| compound | space group | method | highest zone-center phonon frequency of the computed cell [cm-1] |
|---|---|---|---|
| monoclinic Cu2CoIrS4 | #6 | N12 | 446.1 |